Calculated properties

1. bare W(110), ordered monolayer of the thiol C11H22S (R-SH → RS* + ½ H2, R = undec-10-enyl), 3.54 molecules per nm², 1 per cell: optB88-vdW on rev-vdW-DF2 geometries (remark: not checked against measurements) average reaction energy per adsorbate (uncoated surface and gas as reference, negative = favourable) -3.57 eV